Compound & Space group & Case & Method & Remark & Result \\
\hline
excess bromine atom in a-TiSi & - & average over simulation cells, zero-point energy not included & r²SCAN & not checked against measurements; a site's energy may be too low, if the glass itself settled; a most stable site has a host atom moved to another place, and a lower one may have been missed; a learned potential made the glass & lowest site solution energy per atom referenced to gaseous Br$_{2}$ 0.38 eV \\
4H-SiC & - & Si-site As paired with a C self-interstitial, 4H polytype, charge -1, C1 symmetry, local vibrational mode: the 2nd highest of 2 & r²SCAN & - & Δω$_{harm}$ (¹²C→¹³C at defect C) -17.5 1/cm; change in harmonic wavenumber when one carbon-12 atom 1.45 Å from the defect's carbon is replaced by carbon-13 -12.2 1/cm \\
hexagonal IrAl$_{3}$ & No. 194 & isolated [2$\bar{1}$$\bar{1}$0] wire in vacuum, 0.43 nm in diameter,, 4 atoms/cell, cell formula Al$_{3}$Ir & r²SCAN & magnetic here, unlike the bulk, perhaps spuriously; another spin state competes & DOS at E$_{F}$ 0.275 states/(eV atom) \\
AlN(10-10), with one NH2 on each top Al and one H on each top N & - & surface N atom (bonded to 2 H and Al, and to Si of the adsorbate; 0.1 Å above the adsorbate-free surface's top heavy atom) beside the adsorbed product of the step N-H* + SiCl4 → N-SiCl3* + HCl, coverage 1.08 per nm² & HSE06 ΔSCF on r2SCAN+rVV10 geometries & its lab check passed, but had no case like this; the product may have lower forms & N 1s core ionization energy (relative to the vacuum level of the surface with no adsorbate, calibrated using one experimental peak) 403.01 eV; ΔBE(N 1s) vs. the substrate peak 2.07 eV \\
clean α-Al$_{2}$O$_{3}$(0001) surface & - & N atom (in C8H24N4Ta; bonded to 2 C and Ta, and to Al of the surface; one of 2 alike) of reacted Ta(NMe2)5 (split into C8H24N4Ta (on Al and O) and C2H6N (on Al)), adsorbed at a surface density of 0.73 × 10¹⁴ per cm² & HSE06 ΔSCF on r2SCAN+rVV10 geometries & not checked against measurements; other products may be lower & core-level N 1s binding-energy shift relative to N bonded to 2 C and Ta in gaseous Ta(NMe2)5, a mean over 5 such atoms 1.48 eV \\
initially bare m-HfO$_{2}$($\bar{1}$11) after adsorption of 5.3 HBr/nm² & - & lateral cell area of 1.31 nm² & r2SCAN+rVV10 & a rebuilt layer, which a real surface needn't reach & total number of ruptured back bonds in the cell 6 \\
coherent epitaxial film of Al$_{0.25}$Ga$_{0.75}$N on the (0001) surface of GaN & - & N atom (bonded to 1 H at 1.01 Å and 3 Ga at 1.95 Å; bonded to the added H; 6.3 Å into the Al0.25Ga0.75N from the interface at the Ga face (0001) of GaN) at interstitial H (charge +1; 5.3 Å into the Al0.25Ga0.75N from the interface at the Ga face (0001) of GaN) in a stack & PBEsol ΔSCF on HSE06 geometries & atoms' shifts narrowly missed their lab check; one small model of the interface; the alloy is an ordered stand-in; includes this model's interface dipole & ΔBE(N 1s) vs. the interior average of defect-free GaN 1.02 eV; N 1s initial-state shift with respect to the average binding energy in the interior of the GaN without the defect 0.61 eV; screening contribution to the N 1s core-level shift, referenced to the average inside the GaN without the defect 0.41 eV \\
thermal ALD of RuAl on Al/Ru-terminated RuAl(110) from [RuCl2(CO)3]2, then AlH(CH3)2 & - & doses: 10 Pa for 2 s then 100 Pa for 10 s, with 5 s purges & a mean-field microkinetic model on rev-vdW-DF2 (worse than guessing on published processes) & this model missed its lab check; growth from the precursor alone may be false; the model has no sink for the precursor's carbon, so any that stays limits growth; saturation is unsure, as dense layers rebuild the surface; no growth of RuAl, with solid C favoured; that may be false, as this functional puts deposition too far uphill; not yet steady & net Al atom uptake per ALD cycle at 200 °C 0.065 atoms/nm²; net Ru atom uptake per ALD cycle at 200 °C 0.00 atoms/nm² \\
SnS-type Janus monolayer SiGeS$_{2}$ having Si–S atoms on the top face and Ge–S atoms on the bottom face & - & in a form that is relaxed from a start with the two planes slid opposite ways, and the metals close together between the chalcogens, on the polar form's lattice & LDA & not checked against measurements; the gap closes away from the polar form, so it's sensitive to the k-mesh & total energy minus that of the polar form -397.22 meV per 4-atom cell \\
cyclo[CH2CH2CH2CH2CH2] adsorbed on Si-terminated Mo5Si3(110) & - & - & r2SCAN+rVV10//rev-vdW-DF2 & the same calculation in rev-vdW-DF2 missed its lab check & binding energy to the surface (negative if bound) -0.48 eV; formation energy ΔE$_{f}$ with respect to gaseous CH$_{4}$ and H$_{2}$ 3.45 eV \\
β-Si3N4(0001) with 6.0 NH2 and 6.0 NH per nm² & - & band of the symmetric N-H stretch of NH2 bonded to Si (one mode per cell) at the reacting site after the step Ru(chd)(CO)3 → Ru(chd)(CO)2* + CO (chd = 1,3-cyclohexadiene), 1.5 nm² cell & rev-vdW-DF2 & the product may have lower forms & avg. bond length (stretching bonds) 1.024 Å \\
Si(100)(2×1)-Br, one Br atop each dimer atom & - & etch step (*Si)2SiBr2 + Br2(g) → (*Si)SiBr3 + *SiBr (Br2 breaking the Si-Si back bond; once the site has reacted with 1 Br2), lateral cell area of 1.18 nm² & r2SCAN+rVV10 & includes the strain of a crowded layer; one ligand starts as a bridge to another atom & zero-point energy change upon adsorption prior to reaction 0.01 eV \\
dissociative electron ionisation of an isolated SnF$_{4}$(CO) molecule into SnF$_{4}$⁺, neutral CO and 2 outgoing electrons & - & - & CCSD(T)//ωB97X-D3(BJ) & not checked against measurements & E$_{th}$ (thermochemical, 0 K) 14.59 eV \\
trigonal Al$_{3}$Ni$_{2}$ & No. 164 & Ca in solid solution, Δμ$_{i}$ ≤ 0 and vacancy E$_{f}$ ≥ 0 as the only bounds on the rich limits, no limits from other compounds & optB86b-vdW on r2SCAN geometries & the same calculation in r2SCAN missed its lab check; this route is in doubt & Q (V_Ni mechanism, equilibrium, Ni-rich, from the most stable site) 6.00 eV; equilibrium activation energy Q for diffusion via Al vacancies in the Ni-rich limit, measured from its lowest-energy site 2.39 eV; equilibrium activation energy Q for diffusion via Ni vacancies in the Al-rich limit, measured from its lowest-energy site 1.88 eV; Q (V_Al mechanism, equilibrium, Al-rich, from the most stable site) 3.42 eV \\
MoN & Pnma & interstitial Br, most stable site, Br takes a site of N and pushes that atom out, Br next to 6 Mo and 8 N, host N displaced off the lattice sites & r²SCAN & rough, from a coarse k-mesh & trace of the relaxation volume tensor 23.7 Å^3 \\
rhodium at the Σ7 (321)[$\bar{1}$11] symmetric tilt grain boundary in body-centered cubic molybdenum & - & solute on the Mo site 0.8 Å away from the interface plane, boundary area of 0.93 nm² per solute atom & r²SCAN & this method missed its lab check & impurity segregation energy with respect to the substitutional position in bulk Mo (negative = attractive) -0.76 eV \\